- rhombohedral Sc₄Au₃Sn (R3̄m): DFT-r2SCAN avg. Bader charge (Sc) 1.60 e, avg. Bader charge (Au) -1.61 e, avg. Bader charge (Sn) -1.57 e
- NaB3SeO7 (P21/c): DFT-r2SCAN avg. Bader charge (Na) 0.91 e, avg. Bader charge (B) 2.43 e, avg. Bader charge (Se) 2.06 e, avg. Bader charge (O) -1.47 e
- tetragonal Fe₃Ni₁₂Pt (P4/mmm): DFT-r2SCAN avg. Bader charge (Fe) 0.52 e, avg. Bader charge (Ni) -0.07 e, avg. Bader charge (Pt) -0.68 e
- CrZrO4 (P2/c): r²SCAN+U avg. Bader charge (Cr) 2.08 e, avg. Bader charge (Zr) 2.71 e, avg. Bader charge (O) -1.20 e
- ZnGa2Cl6 (C2/c): r²SCAN+rVV10 avg. Bader charge (Zn) 1.18 e, avg. Bader charge (Ga) 1.13 e, avg. Bader charge (Cl) -0.57 e
- monoclinic Y₄AuTeS₂ (P2/m): DFT-r2SCAN avg. Bader charge (Y) 1.73 e, avg. Bader charge (Au) -2.02 e, avg. Bader charge (Te) -1.51 e, avg. Bader charge (S) -1.69 e
- Ba2LaWO6 (C2/m): r²SCAN+U avg. Bader charge (Ba) 1.58 e, avg. Bader charge (La) 2.08 e, avg. Bader charge (W) 2.87 e, avg. Bader charge (O) -1.35 e
- tetragonal FeNi₁₂Zn₃ (P4/mmm): DFT-r2SCAN avg. Bader charge (Fe) 0.53 e, avg. Bader charge (Ni) -0.12 e, avg. Bader charge (Zn) 0.31 e